Computed values

## fluorinated monoclinic HfO2(001) surface with 7.6 bridging fluorine atoms per square nanometre, recoil ejection of Hf from the surface, kick 50° from the outward normal at a random open azimuth to the Hf atom, which has 4 Hf-O and 2 Hf-F bonds to the surface and lies 1.13 Å below the highest atom, 1.06 nm² cell at 0 K
r2SCAN molecular dynamics results
remark: not checked against measurements; may be off, as the trajectory didn't conserve energy well; it probably has to squeeze past another atom; a weaker kick sends it skimming sideways, and might free it in the end
threshold kick energy for the Hf to escape as HfO2: 34.6 eV

## fluorinated monoclinic ZrO2(001) surface with 7.5 bridging fluorine atoms per square nanometre, recoil ejection of Zr from the surface, θ = 0° kick along the outward normal to Zr, anchored by 4 Zr-O and 2 Zr-F bonds, 1.14 Å below the highest atom, 1.07 nm² cell, 0 K
r2SCAN molecular dynamics results
remark: not checked against measurements; may be off, as the trajectory didn't conserve energy well; the free atom's calculated spin isn't the real one's; it passes close to another atom
threshold kick energy for the Zr to escape as ZrF2O: 13.6 eV

## HF-modified (0.7 nm⁻²) reconstructed a-SiO2 surface with OH, recoil ejection of Si(OH)2 from the surface, 1.45 nm² cell, 0 K, initial velocity along the outward normal given to the whole Si(OH)2 unit, which is anchored by 2 Si-O bonds and whose Si sits 2.52 Å below the top atom
r2SCAN molecular dynamics results
remark: not checked against measurements; a learned potential made the glass; the threshold for a recoil of one of its atoms alone could be quite different
threshold kick energy for the Si to escape as SiO(OH)2: 16.2 eV

## Si0.5Ge0.5(100)-(2×1), with one Cl on each dimer atom, recoil ejection of GeCl from the surface, kick along the outward normal to the group GeCl as a whole, which has 3 Ge-Si bonds to the surface and whose Ge lies 2.09 Å below the highest atom, 1.22 nm² cell at 0 K
r2SCAN molecular dynamics results
remark: not checked against measurements; the threshold for a recoil of one of its atoms alone could be quite different
Eth for recoil ejection: 7.80 eV
ratio of threshold recoil energy to frozen-atom removal energy: 1.44